{"formula": "indium phosphide", "case": "Rh replacing In, ground-state configuration in each charge state", "xc": "DFT (r2SCAN)", "principal value of the isotropic elastic dipole tensor, P, for q = -1 and E_F = E_VBM (positive = expansive) [eV]": -6.2}
{"formula": "gallium phosphide", "case": "Zn interstitial, in the lowest-energy configuration along its migration path", "xc": "hybrid DFT (HSE06)", "remark": "not checked against measurements", "principal value of the isotropic elastic dipole tensor, P, for q = +2 and E_F = E_VBM (positive = expansive) [eV]": 9.4}
{"formula": "zinc-blende AlAs", "sg": "F-43m", "case": "interstitial Zn, in the lowest form on its migration path", "xc": "DFT-PBEsol", "remark": "not checked against measurements", "principal value of the isotropic elastic dipole tensor, P, for q = +2 and E_F = E_VBM (positive = expansive) [eV]": 5.7}
{"formula": "zinc-blende ZnS", "sg": "F-43m", "case": "Pd interstitial, in the lowest-energy configuration along its migration path", "xc": "DFT-PBEsol", "remark": "not checked against measurements", "diagonal component of the isotropic elastic dipole tensor, P_11 = P_22 = P_33 (charge state 0, positive for lattice expansion) [eV]": 4.9}
{"formula": "cadmium telluride", "case": "As replacing Te, ground-state configuration in each charge state", "xc": "hybrid DFT (HSE06)", "remark": "not checked against measurements", "principal value of the isotropic elastic dipole tensor, P, for q = -1 and E_F = E_VBM (positive = expansive) [eV]": -3.9}